Calculated properties

monoclinic Al₂Ga₂Ba₂Se₇S in Cm, no. 8 by r2SCAN+D3(BJ) (remark: doubtful: it includes the strain energy of another functional's geometry) → energy of mixing from BaGaAlS4 and BaGaAlSe4 in the P4/nbm structure 2.176 meV/atom